Calculated properties

compound  space group  system  functional  remark  result  measured
RhIr5Si4  C2/m, no. 12  +3.6% biaxial strain in the (001) plane  GGA-PBEsol  -  density of states within about 0.2 eV of the Fermi level 0.242 states/eV per atom; energy relative to the unstrained cell 54.33 meV/atom; mean in-plane stress, positive in tension 16.26 GPa  -
Al3InP2As2  Pmm2  -  GGA-PBEsol  without LO-TO splitting  highest zone-center phonon 422 cm⁻¹  -
Cu3Mg2As  R-3m, no. 166  -  r²SCAN  -  density 5.877 g/cm³; mean distance to the nearest neighbour 2.638 Å; lattice constant a 5.026 Å; lattice constant c 12.18 Å; mean distance from the Cu site to its 12 nearest neighbours 2.719 Å  -
Cd4MgO5  I-4, no. 82  -  PBEsol0+SOC  -  calculated smallest direct gap 2.224 eV; shear modulus (Hill average) 24.57 GPa; Young's modulus (Hill average) 68.97 GPa; elastic constant C11 143.7 GPa; elastic constant C12 99.94 GPa; elastic constant C13 111.8 GPa  -
BaSrSi  P42/mmc, no. 131  -  DFT-LDA  -  formation energy -0.33 eV per atom  -
SiGe  P-3m1, no. 164  -1.5% biaxial strain in the (0001) plane  Tersoff (force field)  -  energy relative to the unstrained cell 6.124 meV/atom; mean in-plane stress, positive in tension -3.135 GPa  -
CsRbO6  Cmmm, no. 65  -  MACE-MPA-0 (machine-learned potential)  doubtful: it relaxed to a cell whose proportions differ from the given one's by over 8%  volume 21.2 Å³ per atom  -
Pt2ScLaMg  F222, no. 22  -  GGA-PBEsol  -  density of states within about 0.4 eV of the Fermi level 0.734 states/eV per atom  -
CdPb3Se4  C2/m, no. 12  -2.25% biaxial strain in the (010) plane, other dimensions held  GGA-PBEsol  doubtful  mean electronic relative permittivity 20.55; long-wavelength refractive index (mean over directions) 4.533  -
PtSc2O2  I4/mmm, no. 139  -  GGA-PBEsol  doubtful  density of states within about 0.2 eV of the Fermi level 0.036 states/eV per atom  -
Ni2PtSi  I4/mcm, no. 140  -  r²SCAN  -  phonon-limited resistivity at 300 K 16.8 μΩ cm  -
La3O2S  P-3m1, no. 164  -  PBEsol+D3(BJ)  -  volume 18.4 Å³ per atom  -
Al2Ga3N5  I-4m2, no. 119  at 2 GPa  r²SCAN  -  lowest optical phonon at the zone centre (negative if imaginary) 141.3 cm⁻¹; mean lattice thermal conductivity at 300 K 112.0 W/(m K); lattice thermal conductivity across the c axis at 300 K 134.1 W/(m K); mean lattice thermal conductivity at 300 K with a single isotope of each element 123.4 W/(m K)  Al0.4Ga0.6N (alloy, P63mc): thermal conductivity 25 W/(m K) (300 K, 0.7 um thick HVPE film on sapphire, 3-omega)
pyrite-type MgSe2  Pa-3, no. 205  -  GGA-PBEsol  -  formation energy -0.84 eV per atom  -
Mg2HgZn2Te5  R3m  -  r²SCAN  -  hole mass (harmonic mean over directions) 0.264 m_e  -
Hg3Cd3Se2S4  Cm, no. 8  -  OFR2  doubtful: it includes the strain energy of another functional's geometry  formation energy -0.45 eV per atom  -
W2OF8  C2/m, no. 12  +3.6% biaxial strain in the (001) plane, other dimensions held  HSE  -  calculated band gap 1.10 eV  -
SnNa2GeBr6  R3, no. 146  -  GGA-PBEsol  without LO-TO splitting  highest zone-center phonon 170 cm⁻¹  -
α-Ti  P63/mmc, no. 194  +0.5% uniaxial strain along [11-20]  HSE  -  calculated band gap 0.00 eV  unstrained Ti (P63/mmc): band gap 0 eV (a metal, no gap)
Hg3NBr3  Pm  -  SOGGA  without LO-TO splitting  highest zone-center phonon 535 cm⁻¹  -
CdHg3SeS2Te  Cm  -  HSE12+SOC  -  calculated band gap 0.50 eV  -
Tl2KRbCl4  P2/m, no. 10  -  DFT-LDA  -  bulk modulus 26 GPa  -
B2 AlMo  -  -  r²SCAN  -  calculated band gap 0.00 eV  -
Fe4ZrMg  F-43m, no. 216  -  r²SCAN  without LO-TO splitting  highest zone-center phonon 303 cm⁻¹  -